Simulation summary

Q: What does hybrid DFT (HSE06) give for orthorhombic HfTi2VO8 in C222?
A: The magnetization M is 0.08 μ_B/atom.

Q: What does PBE0 give for baddeleyite-type TiO2 in P21/c (+3% uniaxial strain along [010])?
A: The computed band gap Eg is 4.53 eV.
Experiment gives unstrained TiO2 (phase not stated) a band gap of 3.0 eV (298 K).